Simulation summary

r2SCAN meta-GGA gives ScTiC [R-3m] a density of 3.79 g/cm³, a cohesive energy of 6.04 eV/atom and a states at Fermi level of 0.38 per eV per atom.
r2SCAN meta-GGA predicts that Li6YSb3 [R-3m] has a density of 4.16 g/cm³, an energy above competing phases of 6 meV/atom and a cohesive energy of 3.00 eV/atom.
rev-vdW-DF2 gives Al2ZrTe4 [R3m] a density of 5.20 g/cm³, an energy above competing phases of 74 meV/atom and a states at Fermi level of 0.10 per eV per atom.
r2SCAN meta-GGA predicts that rock salt hafnium nitride (no spin) has a density of 13.80 g/cm³, a cohesive energy of 7.45 eV/atom and a states at Fermi level of 0.298 per eV per atom. In experiments on HfN (NaCl type, Fm-3m), the cohesive energy is 7.99 eV per atom. In experiments on HfN (cubic, Fm-3m), the density is 13.9 g/cm³.
r2SCAN meta-GGA gives stage-1 cesium graphite a density of 2.99 g/cm³, an energy above competing phases of -25 meV/atom, a cohesive energy of 6.93 eV/atom and a states at Fermi level of 0.18 per eV per atom.
r2SCAN meta-GGA predicts that Os4ZnSi3 [P4/mmm] has a density of 14.77 g/cm³, an energy above competing phases of 94 meV/atom, a cohesive energy of 6.15 eV/atom and a states at Fermi level of 0.50 per eV per atom.
r²SCAN+rVV10 gives Hg5TeS4 [I-4] a density of 7.69 g/cm³, an energy above competing phases of 44 meV/atom and a cohesive energy of 2.03 eV/atom.
r2SCAN meta-GGA predicts that BaIr2O6 [P6_3/mcm] has a density of 7.55 g/cm³, an energy above competing phases of 19 meV/atom and a cohesive energy of 5.11 eV/atom.
r2SCAN meta-GGA gives CaGa2SiAs4 [I-42m] a density of 4.24 g/cm³, an energy above competing phases of 175 meV/atom and a cohesive energy of 3.42 eV/atom.
r²SCAN+rVV10 predicts that Rb2CuMgAlTe4 [C222] has a density of 4.61 g/cm³ and a cohesive energy of 3.26 eV/atom.
r²SCAN+U predicts that Rb2GeTe3O12 [P-31m] (no spin) has a density of 4.63 g/cm³.
r²SCAN+rVV10 gives W10Mo5Tc3SnBi [Amm2] (no spin) a density of 14.69 g/cm³, a cohesive energy of 6.96 eV/atom and a states at Fermi level of 0.43 per eV per atom.
r2SCAN meta-GGA gives NaTi2TaC2O2 [R-3m] a density of 6.94 g/cm³, an energy above competing phases of -4 meV/atom, a cohesive energy of 6.74 eV/atom and a states at Fermi level of 0.18 per eV per atom.
r2SCAN meta-GGA gives KTi4GeO2Te2 [Amm2] a density of 4.82 g/cm³, an energy above competing phases of 67 meV/atom, a cohesive energy of 5.02 eV/atom and a states at Fermi level of 0.39 per eV per atom.
r²SCAN+rVV10 predicts that RbLa4InSb2Te2 [R-3m] has a density of 5.61 g/cm³, an energy above competing phases of 126 meV/atom, a cohesive energy of 4.45 eV/atom and a states at Fermi level of 0.40 per eV per atom.
r²SCAN+rVV10 predicts that Cs2PdSb2 [Cmcm] has a density of 5.53 g/cm³, an energy above competing phases of 159 meV/atom, a cohesive energy of 2.77 eV/atom and a states at Fermi level of 0.85 per eV per atom.
r2SCAN meta-GGA gives Cs2BeO2 [I4/mmm] a density of 4.18 g/cm³, an energy above competing phases of 93 meV/atom and a cohesive energy of 4.03 eV/atom.
r2SCAN meta-GGA predicts that Ta3Au2C2 [R-3m] has a density of 15.96 g/cm³, an energy above competing phases of 21 meV/atom, a cohesive energy of 7.01 eV/atom and a states at Fermi level of 0.34 per eV per atom.
r2SCAN meta-GGA predicts that Pt2Ga2Al [P-3m1] has a density of 11.44 g/cm³, an energy above competing phases of 28 meV/atom, a cohesive energy of 4.92 eV/atom and a states at Fermi level of 0.18 per eV per atom.
r2SCAN meta-GGA gives Pr2HfS5 [Pnma] a density of 5.93 g/cm³ and an energy above competing phases of -28 meV/atom.
r²SCAN+rVV10 predicts that Ba5Bi2Te2 [R-3m] has a density of 5.50 g/cm³, an energy above competing phases of 116 meV/atom and a cohesive energy of 3.87 eV/atom.
r2SCAN meta-GGA gives Mg8TiHg6Zn [Pmm2] a density of 7.88 g/cm³, a cohesive energy of 1.56 eV/atom and a states at Fermi level of 0.34 per eV per atom.
r2SCAN meta-GGA predicts that Ti2RuSi [Fm-3m] has a density of 6.41 g/cm³, an energy above competing phases of 362 meV/atom, a cohesive energy of 5.57 eV/atom and a states at Fermi level of 1.21 per eV per atom.
r²SCAN+U predicts that Ba4Sr2Mg2MnTiMo2O18 [Immm] has a density of 5.90 g/cm³ and an energy above competing phases of 34 meV/atom.